Simulation summary

[WC] ordered Ga₀.₅Al₀.₅Se, Bi_{Se} defect (next to 3 Ga) in a sheet, x_Bi = 25% (remark: doubtful): work function = 4.99 eV
[r²SCAN+SOC] ordered Ta₁.₅Nb₁.₅WC₂ (#156), V_{C}[0] defect (next to 6 Ta), 48-atom supercell, referenced to the pure elements (remark: doubtful: it includes the strain energy of another functional's geometry): formation energy = 3.11 eV
[HSEsol] CaRuCoSi₂ (#119), (100) surface, 10.0 Å thin film (remark: doubtful: it includes the strain energy of another functional's geometry): specific surface energy = 2.19 J/m2
[r2SCAN] Ir₂Ni₈Zn (#12), (001) surface, 10.9 Å thin film: specific surface energy = 2.58 J/m2
[optB86b-vdW] Y₃Ru₂Zn (#123), (110) surface, 9.6 Å thin film: calculated bandgap = 0.00 eV
[rev-vdW-DF2] CaYPd₅Si₂ (#123): electronic density of states near the Fermi level (within about 0.4 eV) = 0.469 states/eV per atom
[r²SCAN+SOC] NbWMo₄ (#35), (010) surface, 6.7 Å thin film (remark: doubtful: it includes the strain energy of another functional's geometry): specific surface energy = 3.09 J/m2
[PBEsol] CaZnGe (#189), (101̄0) surface, 11.9 Å thin film: specific surface energy = 1.11 J/m2
[r2SCAN] La₂Rh₂Pd (#127), (101) surface, 6.9 Å thin film: electronic density of states near the Fermi level (within about 0.2 eV) = 0.324 states/eV per atom
[r2SCAN] L1₂-ordered Pd₃Ag (remark: doubtful): ⟨vF⟩ = 3.096 10⁵ m/s
[r2SCAN] wurtz-stannite Ag₂CdSiS₄, As_{Cd} defect, on 1 of 4 sublattice sites: total spin magnetic moment of the cell = 1 μB, maximum site-projected spin moment = 0.355 μB
[HSE06] NiAu (#129), (110) surface, 8.0 Å thin film (remark: doubtful: the cells may be in different spin or electronic states, so their differences needn't come from the stated change): work function = 4.56 eV
[r2SCAN] Y₂IrRh (#123), Ir_{Rh}[0] defect, supercell size: 32 atoms: electronic density of states near the Fermi level (within about 0.4 eV) = 0.400 states/eV per atom
[PBEsol] MgPdF₄ (#65), (010) surface, 13.3 Å thin film: specific surface energy = 0.17 J/m2
[r2SCAN] KPbF₂Br (#63) (remark: doubtful): electron band mass = 0.95 mₑ
[TM] stannite Cu₂HgGeS₄ (#121), Mn_{Cu} defect, on 1 of 8 sublattice sites (remark: doubtful: the moment doesn't fit the electron count, so bands are partly filled on this k-mesh): total spin magnetic moment of the cell = 4.585 μB, maximum site-projected spin moment = 4.155 μB
[PBEsol] BeCN₂ (#119), (100) surface, 11.8 Å thin film: specific surface energy = 0.50 J/m2
[HSE06] Co2Ni, (001) film, about 10 Å thick ({100} on the underlying cubic axes), with Fe for the outermost Co (remark: doubtful): spin polarization P close to the Fermi level = -15.17 %
[PET-OMat-S (machine-learned potential)] Ta₃WMo₈ (#71) (remark: without LO-TO splitting): maximum zone-center phonon frequency (no LO-TO splitting) = 267 cm^-1
[vdW-DF2] TiPt2S2Se4 (P-3m1) (remark: doubtful: the average over energy may be far from the value at the Fermi level itself, and can even change the other way): electronic density of states near the Fermi level (within about 0.4 eV) = 0.331 states/eV per atom
[PBEsol] IrCuAl₂ (#67), Sn_{Al} defect (12-fold site), on 1 of 24 sublattice sites: electronic density of states near the Fermi level (within about 0.4 eV) = 0.144 states/eV per atom
[rVV10] W2TiMoTe8 (P-6m2), neutral Te interstitial, 36-atom cell, from the pure elements (remark: doubtful: the cells may differ in a second way, such as a distortion that only some of them made, so their differences needn't come from the stated change): formation energy = 1.83 eV
[EAM (force field)] Ti₅Au₂Al (#139), (100) surface, 6.0 Å thin film: specific surface energy = 1.17 J/m2
[LDA] La4SbP2Se (P2/m), neutral Se-on-P antisite (site 1 of 2), 32-atom cell, from the pure elements (remark: doubtful: it includes the strain energy of another functional's geometry): formation energy = -1.09 eV